DFT results

formula & space group & system & theory & remark & result \\
\hline
alpha-alumina & R-3c & (Ge_{Al} + O_{i}) complex, charge 0, spin 1/2, about C1 symmetry, nucleus: Al with 7 O at 1.87 to 2.12 Å, 2.01 Å from the atom with the most spin & DD-PBE0 on HSE06 geometries & this charge is never the stable one & quadrupole coupling eQVzz/h of ²⁷Al -2.32 MHz; net spin on the atom (in its Voronoi cell) -0.008 electrons \\
wurtzite AlN & P63mc & Hf on Al's site next to Li on Al's site, charge +1, spin 1, about Cs symmetry, nucleus: Al with 4 N at 1.87 to 1.91 Å, 1.91 Å from the atom with the most spin, mean of 2 alike & HSE06 hybrid DFT & - & quadrupole coupling eQVzz/h of ²⁷Al 6.47 MHz; field-gradient asymmetry η 0.06; net spin on the atom (in its Voronoi cell) 0.001 electrons; net s spin on the atom (in its PAW sphere) -0.003 electrons; net p spin on the atom (in its PAW sphere) -0.004 electrons; net d spin on the atom (in its PAW sphere) 0.004 electrons \\